DFT results

ordered SrRu2SiAs0.5P0.5 (Amm2, orthorhombic) | optB88-vdW | electronic density of states near the Fermi level (within about 0.2 eV) 0.459 states/eV per atom
Ba2PtCuSb2 (P-6m2, hexagonal) | PBEsol | electronic density of states near the Fermi level (within about 0.2 eV) 0.456 states/eV per atom | G_Hill 27.72 GPa | Young's modulus (Voigt–Reuss–Hill average) 71.70 GPa | elastic tensor component C11 116.0 GPa | elastic tensor component C12 64.74 GPa | elastic tensor component C13 28.60 GPa
Ca2PdCu (Fm-3m, cubic) | OFR2 | electronic density of states near the Fermi level (within about 0.2 eV) 0.480 states/eV per atom | mean Fermi velocity ⟨vF⟩ 6.577 10⁵ m/s
Ge2Sn (I41/amd) | r2SCAN | electronic density of states near the Fermi level (within about 0.2 eV) 0.044 states/eV per atom